Simulation summary

Formula, Space group, Case, Method, Remark, Surface energy per unit area [J/m2]
tetragonal magnesium platinum hydride (MgPtH), "P4/mmm, No. 123", (110) surface, r²SCAN, -, 0.91
cubic intermetallic Er3MgHg4 (211), "Im-3m, No. 229", -, LDA, -, 1.22
monoclinic barium strontium iridium oxide (Ba2SrIr2O9), "Cm, No. 8", (11-1) surface, r²SCAN, may be polar, 0.66
orthorhombic thorium tin oxide (Th3SnO8), "Pca21, No. 29", (121) surface, r²SCAN, -, 1.23
WTeSe, P63mc, (10-15) surface, r2SCAN+rVV10, may be polar, 0.76
triclinic As1 Ru1 Se1 (-111), "P-1, No. 2", -, r2SCAN+rVV10, may be polar, 1.57
cubic intermetallic UCo (321), "I213, No. 199", NSP calculation, r²SCAN, -, 2.24
monoclinic titanium tantalum gallium antimonide (Ti2Ta2Ga5Sb3), "P2, No. 3", (010) surface, r2SCAN+rVV10, -, 1.35
monoclinic F2 N3 Ru1 (201), "C2/m, No. 12", -, r2SCAN+rVV10, -, 0.15
monoclinic F1 O2 V1 (010), "Cc, No. 9", -, r²SCAN, -, 0.26
rhombohedral aluminum rhenium oxide (AlRe3O12), "R3, No. 146", (11-20) surface, r²SCAN, -, 0.31
K4Te3S3, P1, (101) surface, r2SCAN+rVV10, -, 0.31
CdIn2SiP4, I-42m, (102) surface, r²SCAN, -, 0.76
monoclinic strontium cadmium iridium oxide (Sr2CdIrO6), "P21/c, No. 14", (011) surface, r²SCAN, -, 1.02
rhombohedral O9 Pb3 Sb4 (10-10), "R3, No. 146", -, r²SCAN, -, 0.21
monoclinic Al1 Cs4 Ga1 Sb2 Te2 (101), "C2, No. 5", -, r²SCAN, -, 0.15
orthorhombic intermetallic TaPt2 (010), "Cmcm, No. 63", -, r²SCAN, -, 1.94
trigonal sodium iron aluminum hydride (NaFeAlH6), "P312, No. 149", "(0001) surface, alternate slab termination, spin-restricted", r2SCAN+rVV10, may be polar, 0.95
tetragonal intermetallic Mn3Al5 (112), "I4/mmm, No. 139", -, r²SCAN, -, 1.52
orthorhombic sodium cadmium tin sulfide (Na2CdSnS4), "Pmn21, No. 31", (120) surface, r2SCAN+rVV10, -, 0.33
monoclinic lithium vanadium oxide (LiVO3), "P21/c, No. 14", (11-1) surface, r²SCAN, perhaps lowered by a distortion, 0.59
tetragonal strontium scandium silicide (SrScSi), "P4/nmm, No. 129", (001) surface, PBEsol, -, 0.41
rhombohedral Sb1 Se3 Si1 (0001), "R-3, No. 148", -, r2SCAN+rVV10, -, 0.14
orthorhombic cesium telluride (Cs2Te3), "Cmc21, No. 36", (021) surface, r2SCAN+rVV10, -, 0.26
tetragonal Au1 In3 Li2 Pt2 Ti3 (103), "I-4m2, No. 119", -, r²SCAN, -, 1.46
ZnSnS2, P63mc, (11-20) surface, r²SCAN, -, 0.39
orthorhombic B2 C1 Ni2 Sc1 (010), "Cmcm, No. 63", NSP calculation, r²SCAN, -, 1.80
monoclinic Ba1 La4 O13 Si3 (011), "P21/m, No. 11", -, r²SCAN, -, 0.94
C49-TiSi2 (131), -, -, r2SCAN+rVV10, -, 1.86
orthorhombic indium titanium oxide (In2TiO5), "Pnma, No. 62", (013) surface, r²SCAN, -, 1.09
orthorhombic vanadium carbide (V2C), "Pnma, No. 62", (211) surface, r²SCAN, -, 3.27
rhombohedral Ge1 Sb1 Se3 (0001), "R-3, No. 148", -, r2SCAN+rVV10, -, 0.15